Computed values

amorphous 69.5Al2O3–22SrO–8.5ZrO2 (mol%) by r2SCAN+rVV10 (remark: a learned potential made the glass; this method failed its lab check; its conductivities tend to be low) → Allen-Feldman thermal conductivity at 600 K 1.44 W/(m K)
amorphous 50.3SnO2-42.8ZnO-7In2O3 (mol%) by r2SCAN+rVV10 (remark: a learned potential made the glass; this method failed its lab check; its conductivities tend to be low) → Allen-Feldman thermal conductivity at 100 K 0.440 W/(m K), Allen-Feldman thermal conductivity at 150 K 0.579 W/(m K), Allen-Feldman thermal conductivity at 200 K 0.675 W/(m K), Allen-Feldman thermal conductivity at 250 K 0.742 W/(m K), Allen-Feldman thermal conductivity at 400 K 0.844 W/(m K), Allen-Feldman thermal conductivity at 500 K 0.874 W/(m K)
amorphous As16Ga10Te74 by r2SCAN+rVV10 (remark: a learned potential made the glass; this method failed its lab check; its conductivities tend to be low) → Allen-Feldman thermal conductivity at 100 K 0.124 W/(m K), Allen-Feldman thermal conductivity at 150 K 0.129 W/(m K), Allen-Feldman thermal conductivity at 200 K 0.130 W/(m K), Allen-Feldman thermal conductivity at 250 K 0.131 W/(m K), Allen-Feldman thermal conductivity at 400 K 0.132 W/(m K), Allen-Feldman thermal conductivity at 500 K 0.132 W/(m K)
amorphous 41.8La2O3–44HfO2–7.1PbO–7.1TeO2 (mol%) by r2SCAN+rVV10 (remark: a learned potential made the glass; this method failed its lab check; its conductivities tend to be low) → Allen-Feldman thermal conductivity at 100 K 0.391 W/(m K), Allen-Feldman thermal conductivity at 150 K 0.515 W/(m K), Allen-Feldman thermal conductivity at 200 K 0.600 W/(m K), Allen-Feldman thermal conductivity at 250 K 0.657 W/(m K), Allen-Feldman thermal conductivity at 400 K 0.741 W/(m K), Allen-Feldman thermal conductivity at 500 K 0.765 W/(m K)
amorphous 50Ta2O5–25La2O3–25Nb2O5 (mol%) by r2SCAN+rVV10 (remark: a learned potential made the glass; this method failed its lab check; its conductivities tend to be low) → Allen-Feldman thermal conductivity at 600 K 0.774 W/(m K)
amorphous 85Al2O3–15La2O3 (mol%) by r2SCAN+rVV10 (remark: a learned potential made the glass; this method failed its lab check; its conductivities tend to be low) → Allen-Feldman thermal conductivity at 100 K 0.460 W/(m K), Allen-Feldman thermal conductivity at 150 K 0.715 W/(m K), Allen-Feldman thermal conductivity at 200 K 0.910 W/(m K), Allen-Feldman thermal conductivity at 250 K 1.05 W/(m K), Allen-Feldman thermal conductivity at 400 K 1.29 W/(m K), Allen-Feldman thermal conductivity at 500 K 1.37 W/(m K)
amorphous Hf0.58Al0.42O1.608N0.121 by r2SCAN+rVV10 (remark: a learned potential made the glass; this method failed its lab check; its conductivities tend to be low) → Allen-Feldman thermal conductivity at 600 K 1.04 W/(m K)
amorphous 40.8In2O3–36.6SnO2–22.5WO3 (mol%) by r2SCAN+rVV10 (remark: a learned potential made the glass; this method failed its lab check; its conductivities tend to be low) → Allen-Feldman thermal conductivity at 100 K 0.398 W/(m K), Allen-Feldman thermal conductivity at 150 K 0.520 W/(m K), Allen-Feldman thermal conductivity at 200 K 0.605 W/(m K), Allen-Feldman thermal conductivity at 250 K 0.664 W/(m K), Allen-Feldman thermal conductivity at 400 K 0.757 W/(m K), Allen-Feldman thermal conductivity at 500 K 0.785 W/(m K)